crystal; space group; system; theory; remark; result
rhombohedral LiNbO3; #161; LiNbO3-type structure, in hydrostatic tension; PBEsol; "not checked against measurements; in r2SCAN an instability sets in before the peak"; "ideal strength under isotropic triaxial tension (first maximum of the Cauchy stress) 8.68 GPa; average linear strain (engineering) at peak stress 5 %"
pseudomorphic V film on Ir(110); -; -; PBEsol; the same calculation in r2SCAN+rVV10 missed its lab check on wetting; "energy per atom to add ML 1, referenced to strain-free bulk metal (negative if wetting) -1.11 eV; per-atom energy of added monolayer 2 with the unstrained bulk metal as zero 0.35 eV; per-atom energy of added monolayer 3 with the unstrained bulk metal as zero -0.24 eV; change in surface energy on adding the first monolayer, relative to the bulk metal -1.71 J/m²; ΔE_bury per atom (first ML beneath one substrate layer) -0.18 eV"
Pca21-phase Hf0.5Zr0.5O2 with V on 12.5% and vacancies on 3.12% of the cation sites, the vacancies compensating the dopant charge; -; stress-free, Zr14Hf13V4O64 SQS supercell, one configuration; PBEsol; not checked against measurements; "unit-cell edge length a 5.298 angstrom; lattice parameter b 4.988 angstrom; c 5.050 angstrom"
amorphous In-Ga-Zn-O (In:Ga:Zn = 3:1:2); -; "In atom (bonded to 5 O; 2.65 Å from the defect) at interstitial H (charge +1; as a hydroxyl; nearest metals In at 2.6 Å, In at 2.7 Å, In at 2.7 Å, Zn at 2.9 Å and Ga at 3.0 Å)"; HSE06 on r²SCAN geometries; "such values missed their lab check, which had only other elements; a learned potential made the glass; the structure isn't a minimum in HSE06"; ¹¹⁵In NQCC (C_Q) 194 MHz